Calculated properties

compound & space group & theory & result \\
\hline
rhombohedral InFeO$_{3}$ & R3m & r2SCAN+U+rVV10 & magnetic moment 0.00 Bohr magnetons per atom \\
orthorhombic Co$_{3}$LiO$_{5}$ & Cmcm & r2SCAN+U & density 5.14 g/cm3; energy above the convex hull of competing phases 173 meV/atom \\
orthorhombic In$_{2}$PtCe & Cmcm & DFT (r2SCAN) & E$_{f}$ -0.85 eV atom⁻¹ \\
tetragonal CdCuNaI$_{4}$ & I$\bar{4}$ & DFT (r2SCAN) & magnetic moment 0.00 Bohr magnetons per atom \\
rhombohedral Cr$_{2}$CCl$_{2}$ & R$\bar{3}$m & r2SCAN+rVV10 & density 4.23 g/cm3; energy above the convex hull of competing phases 5 meV/atom; cohesive energy of the solid 4.44 eV atom⁻¹ \\
monoclinic K$_{2}$AgSe$_{2}$O$_{8}$ & C2/m & DFT (r2SCAN) & cell volume per atom 14.5 A^3/atom \\
cubic HgCs$_{2}$Se & Fm$\bar{3}$m & DFT (PBE) & cell volume per atom 42.0 A^3/atom \\
half-Heusler MgNaP & F$\bar{4}$3m & HSEsol & magnetic moment 0.00 Bohr magnetons per atom \\